Computed values

Calculations on the tetragonal PtPd2Al(101) surface [I4/mcm, no. 140] (t_film = 6.7 Å) with mBEEF (remark: doubtful: it includes the strain energy of another functional's geometry) yield a surface energy per unit area of 1.57 J/m2.
With hybrid DFT (HSE06), we obtain for the (100) surface of Sr6Zn5Al [Cmmm] (8.1 Å film) (remark: doubtful: it includes the strain energy of another functional's geometry) a surface energy per unit area of 0.58 J/m2.
Calculations on the point defect Ge_Sb in Heusler MgNi2Sb (1/8 substitution) with DFT-LDA (remark: doubtful: it includes the strain energy of another functional's geometry) yield a substitution energy E_sub of -0.24 eV.
Calculations on Au2Ag7PdSn2 [Cm] with DFT (r2SCAN) (remark: doubtful: it includes the strain energy of another functional's geometry) yield a heat of formation of -0.03 eV atom⁻¹.
With DFT (r2SCAN), we obtain for cubic ordered Nb3Al0.5Ga0.5 [Pm-3, no. 200] an average DOS within approximately ±0.4 eV of the Fermi level of 1.190 states/eV per atom and an energy of mixing ΔE_mix (reference states: Nb3Al and Nb3Ga, both in space group Pm-3n) of -4.077 meV atom⁻¹.
Calculations on the monoclinic ordered In0.5Ga0.5Bi(110) surface [C2/m, no. 12] (t_film = 8.5 Å) with DFT (PBEsol) yield a mean nearest-neighbour distance of 2.865 Å, a film thickness t from the outermost nuclear positions of 6.597 Å and a shortest interatomic contact of 2.805 Å.
With DFT (r2SCAN), we obtain for the (10-10) surface of PtB [P-3m1] (13.3 Å film) a surface energy per unit area of 1.62 J/m2.
Calculations on the (110) surface of GeSi2 [I41/amd] (6.9 Å film, hydrogen-capped) with WC yield a calculated Eg of 1.61 eV.
Calculations on the (100) surface of In4AlP4Sb [I-4m2] (8.4 Å film) with HSEsol+SOC yield a calculated lowest direct bandgap of 1.316 eV.
Calculations on the rhombohedral MgPb2Sn2S5(11-20) surface [R3m, no. 160] (t_film = 4.0 Å) with r²SCAN+SOC yield an ionization potential (IP) of 5.11 eV.
Calculations on La6As3BiSb2 [C2/m] with DFT (PBEsol) yield an average DOS within approximately ±0.4 eV of the Fermi level of 0.195 states/eV per atom and an energy of mixing ΔE_mix (reference states: La2AsBi and La2AsSb, both in space group P4/mmm) of -0.117 meV atom⁻¹.
Calculations on the tetragonal VPtGa(110) surface [I4mm, no. 107] (t_film = 9.8 Å) with v2-sregTM yield a WF of 4.51 eV.
Calculations on the neutral point defect V_S (site 4 of 4) in orthorhombic ZrNb2MoS8 [Imm2, no. 44] (24-atom simulation cell) with rVV10 yield an average DOS within approximately ±0.4 eV of the Fermi level of 0.595 states/eV per atom, a spin polarization P close to the Fermi level of -0.69 % and a maximum site-projected spin moment of 0.091 μ_B.
Calculations on the neutral point defect V_Ba in monoclinic BaNpP2O8 [C2/c, no. 15] (48-atom supercell, elemental reference states) with hybrid DFT (HSE06) (remark: doubtful: it includes the strain energy of another functional's geometry) yield a defect formation energy of 11.24 eV.
With r²SCAN+rVV10, we obtain for the point defect Se_Cl (next to 2 Cd and 2 Sr) in monoclinic SrPbCdO2Cl2 [Cm, no. 8] (1/8 substitution) a calculated largest eigenvalue gap in the neighborhood of the Fermi level of 2.756 eV and a calculated ε(lowest unoccupied) − ε(highest occupied) of 0.221 eV.
Calculations on Ni2AuSn [I4/mmm] with DFT (r2SCAN) yield a heat of formation of -0.04 eV atom⁻¹.
Calculations on monoclinic GeSiC3 [Cm, no. 8] with r²SCAN+SOC yield an average DOS within approximately ±0.4 eV of the Fermi level of 0.079 states/eV per atom.
With rev-vdW-DF2, we obtain for rhombohedral Ta2BSe2 [R-3m, no. 166] a calculated Eg of 0.00 eV.
With BEEF-vdW, we obtain for orthorhombic TiIn2 [Cmmm, no. 65] an average DOS within approximately ±0.2 eV of the Fermi level of 0.533 states/eV per atom.
Calculations on monoclinic ScTa2Fe9 [C2/m, no. 12] with HSEsol yield an average DOS within approximately ±0.4 eV of the Fermi level of 0.391 states/eV per atom, a spin polarization P close to the Fermi level of 5.55 % and a maximum site-projected spin moment of 2.800 μ_B.
With HSE06+D3, we obtain for a sheet of Bi2Sb2S3Te3 [P2/m] (2 layers) an ionization potential (IP) of 5.27 eV.
With BLYP+D3(BJ), we obtain for monoclinic CdZn2O3 [Pm, no. 6] a calculated largest eigenvalue gap in the neighborhood of the Fermi level of 0.406 eV and a calculated ε(lowest unoccupied) − ε(highest occupied) of 0.406 eV.
Calculations on monoclinic HfTaSe2Te2 [Cm, no. 8] with GAM yield a calculated Eg of 0.00 eV.
Calculations on the point defect S_Cl in rhombohedral Rb2AuCl [R-3m, no. 166] (1/7 substitution) with r²SCAN+D4 yield a calculated largest eigenvalue gap in the neighborhood of the Fermi level of 2.328 eV and a calculated ε(lowest unoccupied) − ε(highest occupied) of 0.701 eV.
Calculations on Pb substituting for Bi in KBiO2 [C2/c] (1 in 8) with r²SCAN+rVV10 yield a net μ_spin per cell of 1 μ_B and a maximum site-projected spin moment of 0.172 μ_B.
With DFT (r2SCAN), we obtain for a neutral Al-on-Si antisite in Ti3Al3Si2C4 [P-3m1] (48-atom cell) a mean radial shift ⟨Δr⟩ of the defect's first neighbours (negative if inward) of 0.014 Å.
With r²SCAN+D3(BJ), we obtain for a 2D sheet of orthorhombic GaSF [Pnnm, no. 58] (layer count 3) (remark: doubtful) a harmonic average of the effective mass of holes over crystal directions of 3.726 mₑ.
With DFT-LDA, we obtain for orthorhombic Sr2ZnSb2 [Cmc2_1, no. 36] a calculated Eg of 0.37 eV.
Calculations on the neutral point defect B_i in tetragonal La2Pd4GaAs3 [P-4m2, no. 115] (30-atom supercell, elemental reference states) with r²SCAN+SOC (remark: doubtful: it includes the strain energy of another functional's geometry) yield a defect formation energy of 2.28 eV.
Calculations on Mg substituting for In (site 2 of 3) in In3Ga2Al3As8 [P222] (1 in 6) with DFT (r2SCAN) yield a substitution energy E_sub of 0.16 eV.
With PBEsol+SOC, we obtain for cubic Y3UBi4 [Pm-3m, no. 221] a net spin moment of 0.29 Bohr magnetons per atom.
Calculations on the tetragonal Pt3Ag2(001) surface [I4/mmm, no. 139] (t_film = 10.1 Å) with optB88-vdW (remark: doubtful: it includes the strain energy of another functional's geometry) yield a surface energy per unit area of 1.13 J/m2.